ScOF (scandium oxyfluoride) [#70] / DFT-r2SCAN / calculated bandgap: 5.29 eV